NdTe (Fm-3m, no. 225)
functional: the free ion's multiplets
300 K effective moment of the f-block ion in the free-ion limit: 3.7 μ_B

NiCs2Te2(100) slab (Pbam, no. 55), non-spin-polarized
functional: r2SCAN+rVV10
ionization potential: 2.79 eV

2H-FeCuO2 (P63/mmc, no. 194), double counting: following, kelvin: 600
functional: PBEsol+DMFT at 600 K, paramagnetic
paramagnetic DMFT band gap: 2.8 eV
maximum persistent local magnetic moment along one axis in the paramagnetic state (DMFT): 4.74 μ_B
maximum instantaneous local moment along a single axis (DMFT): 4.76 μ_B
lab value: FeCuO2 (delafossite, R-3m): band gap 1.5 eV

Be2VN3 (Cc)
functional: r2SCAN
cell volume per atom: 8.6 Å³/atom

Ag3PbGe4P6 (Fmm2)
functional: r2SCAN
compression modulus: 71 GPa

Sn4AlGaRb2 (P21, no. 4)
functional: r2SCAN's bands fitted to HSE06's (with spin-orbit coupling)
HSE06 band gap of the underlying bands, including spin–orbit coupling: 0.66 eV

GeSi7C8 (Pmm2, no. 25)
functional: a fit to the RPA's screening (on r2SCAN's bands)
reciprocal screening length: 1.43 Å⁻¹

GeAsSe (Pnna, no. 52)
functional: r2SCAN+D4
calculated VBM–CBM gap: 1.85 eV